First-principles data

hexagonal TiSiC2 (P6_3mc, no. 186), +3% isotropic strain within the (0001) plane | PBE | energy difference ΔE with respect to the unstrained lattice 24.44 meV per atom | mean in-plane stress σ_∥ (positive = tensile) 10.42 GPa
rhombohedral LiInHf2O6 (R3, no. 146), under uniaxial strain of +1% in the [0001] direction | PBE0@PBE | theoretical minimum vertical band gap 6.630 eV
monoclinic AgCu4Al5 (C2/m, no. 12), under uniaxial strain of +2.4% in the [010] direction | PBE+D3(BJ) | average volume per atom 14.5 A^3/atom
hexagonal RuPd3 (P-6m2, no. 187), P = 2 GPa | PET-OMat-S (machine-learned potential) | average volume per atom 14.7 A^3/atom